cubic Ti$_3$Bi (space group #223) | GGA-PBE | formation enthalpy -0.12 eV atom⁻¹
orthorhombic Zn(OH)$_2$ (space group #31) | r²SCAN | mass density 3.81 g/cm3 | formation energy with respect to competing phases 41 meV/atom | cohesive energy (E$_{coh}$) 3.61 eV atom⁻¹; vs experimental value: Zn(OH)2 (orthorhombic, P212121): density 3.053 g/cm³ (298 K)
BaYFe4O8 (space group P1) | r2SCAN+U | mass density 4.91 g/cm3 | formation energy with respect to competing phases 36 meV/atom
tetragonal YCo$_2$H$_4$ (space group #88) | r²SCAN | largest local moment 0.70 μ_B | magnetisation μ$_{0M}$ 0.28 T | Fermi-level spin polarization magnitude 9 % | magnetic energy difference ΔE = E$_{other}$ − E$_{FM}$ (lowest-energy other order) 6 meV per magnetic atom
rhombohedral Ba$_3$InO$_3$N (space group #160) | r2SCAN+rVV10 | formation enthalpy -1.89 eV atom⁻¹
KTiO2 (space group I-42d) | r2SCAN+U | calculated VBM–CBM gap 1.58 eV
tetragonal CaHI (space group #129) | r2SCAN+rVV10 | exfoliation energy (E$_{exf}$) 14.3 meV/Å²
monoclinic CaICl (space group #12) | r2SCAN+rVV10 | average volume per atom 34.2 Å3/atom
junitoite (CaZn$_2$Si$_2$O$_7$·H$_2$O) | r2SCAN+rVV10 | formation enthalpy -2.39 eV atom⁻¹
triclinic MnCr$_2$O$_6$ (space group #2) | r2SCAN+U | largest local moment 2.69 μ_B | magnetisation μ$_{0M}$ 0.91 T | Fermi-level spin polarization magnitude 100 % | magnetic energy difference ΔE = E$_{other}$ − E$_{FM}$ (lowest-energy other order) 21.1 meV per magnetic atom
cubic MgTiRh$_6$B (space group #216) | GGA-PBEsol | formation enthalpy -0.52 eV atom⁻¹
tetragonal KLaMn$_2$Ge$_2$ (space group #129) | r²SCAN | mass density 4.91 g/cm3 | formation energy with respect to competing phases 100 meV/atom | cohesive energy (E$_{coh}$) 3.61 eV atom⁻¹ | total density of states (TDOS) at E$_F$ 0.33 per eV per atom
orthorhombic ZnSnN$_2$ (space group #26) | r²SCAN | average volume per atom 13.4 Å3/atom
trigonal Tl$_3$Al$_2$F$_9$ (space group #164) | r²SCAN | formation enthalpy -2.98 eV atom⁻¹
rhombohedral Zr$_3$B$_2$N$_2$ (space group #166) | GGA-PBE | mass density 6.75 g/cm3 | formation energy with respect to competing phases 19 meV/atom | cohesive energy (E$_{coh}$) 7.36 eV atom⁻¹ | total density of states (TDOS) at E$_F$ 0.20 per eV per atom
triclinic LaSbF$_8$ (space group #2) | r²SCAN | average volume per atom 21.1 Å3/atom
orthorhombic HgO (space group #63) | r2SCAN+rVV10 | mass density 10.82 g/cm3 | formation energy with respect to competing phases 50 meV/atom | cohesive energy (E$_{coh}$) 2.19 eV atom⁻¹; vs experimental value: HgO (Pnma): cohesive energy 400 kJ/mol (heats of formation); HgO (red, orthorhombic, Pnma): density 11.1 g/cm³ (298 K)
AcCoH6 (space group R-3m) | HSE | calculated minimum direct energy gap 3.59 eV
trigonal Ba$_2$TaMoO$_6$ (space group #164) | r²SCAN | magnetic moment 0.00 μ_B/atom
pyrochlore NaSbO$_3$ | GGA-PBE | formation enthalpy -1.53 eV atom⁻¹
MgMoO4 (space group C2/m) | r2SCAN+U | calculated minimum direct energy gap 4.58 eV
LaNi2Zn2 (space group I4/mmm) | r²SCAN | mass density 7.48 g/cm3 | cohesive energy (E$_{coh}$) 3.51 eV atom⁻¹ | total density of states (TDOS) at E$_F$ 0.78 per eV per atom
tetragonal Zr$_3$Co$_5$B$_2$ (space group #127) | r²SCAN | formation enthalpy -0.42 eV atom⁻¹
triclinic Mn$_3$O$_2$(PO$_4$)$_2$ (space group #2) | r²SCAN (remark: the magnetic order is undecided) | largest local moment 3.21 μ_B | magnetisation μ$_{0M}$ 0.22 T | magnetic energy difference ΔE = E$_{other}$ − E$_{FM}$ (lowest-energy other order) -44 meV per magnetic atom